Computed values

| formula | case | theory | remark | quadrupole coupling C_Q of ¹⁷O [MHz] |
|---|---|---|---|---|
| amorphous InGaZnO4 quenched at 270 K/ps | O atom (bonded to 1 In and 2 Zn at 1.87 to 2.03 Å), defect-free, quenched sample 3 | LAK on r²SCAN geometries | such values missed their lab check; a learned potential made the glass; the sign means little, as η is near 1 | 3.74 |